Calculated properties

formula & method & remark & adsorption energy referenced to the free atom, for the incorporated or reconstructed state [eV] \\
\hline
Mo monomer at a close-packed step on Pt(100) & r2SCAN+rVV10 & this method missed its lab check on metal adatoms; the program warned about an electronic state; functionals disagree on its spin; one such structure, met by chance & -6.719 \\
single W adatom on I-covered Cu(111) (θ_I = 0.25 ML) & r2SCAN+rVV10 & this method missed its lab check on metal adatoms; functionals disagree on its spin; the added element's arrangement is assumed; one such structure, met by chance & -4.830 \\
single Au atom adsorbed at the B step edge (triangular microfacet) of Zn(0001) & r2SCAN+rVV10 & this method missed its lab check on metal adatoms; one such structure, met by chance & -3.820 \\
single niobium adatom at an A-type step, with its square microfacet, on Ag(111) & r2SCAN+rVV10 & this method missed its lab check on metal adatoms; one such structure, met by chance & -4.014 \\
single Co adatom on the Al_0.75Si_0.25 top layer of Al(111) & r2SCAN+rVV10 & this method missed its lab check on metal adatoms; the added element's arrangement is assumed; one such structure, met by chance & -5.161 \\